Computed values

When Sn₂AlBiO₈ (Immm) is calculated with r2SCAN, the magnetic moment is 0.0 μB per atom.

When SrMn₄P₆O₂₄ (R3̄) is calculated with r2SCAN+U, the magnetic moment is 0.0 μB per atom.

We ran r2SCANh on Ag₂₄BiO₃₂P₇ (I23) and found that its magnetic moment is 0.0 μB per atom.

When LiB₃₂P₃₂ (P4̄3m) is calculated with r2SCAN+rVV10, the magnetic moment is 0.0 μB per atom.

We ran r2SCAN on SrPd3O4 (Pm-3n) and found that its magnetic moment is 0.0 μB per atom.

We ran r2SCAN on Ti₃B₈O₆N₈ (P1̄) and found that its magnetic moment is 0.0 μB per atom.

When Zr₂Sc₂GeS₈ (C2/m) is calculated with r2SCAN, the magnetic moment is 0.0 μB per atom.

We ran r2SCAN on Nb₂Tl₃K₈O₆F₉ (I4/mmm) and found that its magnetic moment is 0.0 μB per atom.

We ran r2SCAN+rVV10 on CdInCl3 (Pnma) and found that its magnetic moment is 0.0 μB per atom.

We ran HSEsol on AlLaCaO₄ (I4mm) and found that its magnetic moment is 0.0 μB per atom.

We ran r2SCAN on Al₅Ti₃ (Pmmm) and found that its magnetic moment is 0.0 μB per atom.

We ran HSE06 on ThTe₃O₈ (Ia3̄) and found that its magnetic moment is 0.0 μB per atom.

When ThLa₂SiTe₃ (P2₁2₁2₁) is calculated with r2SCAN+rVV10, the magnetic moment is 0.0 μB per atom.

When Ta₂NaN₃ (P3̄m1) is calculated with r2SCAN, the magnetic moment is 0.0 μB per atom.

We ran r2SCAN on Zn₃Tc₁₁W₉Si₃₇ (P4) and found that its magnetic moment is 0.0 μB per atom.

We ran r2SCAN on Y2Sc6Hf3S9 (Cm) and found that its magnetic moment is 0.0 μB per atom.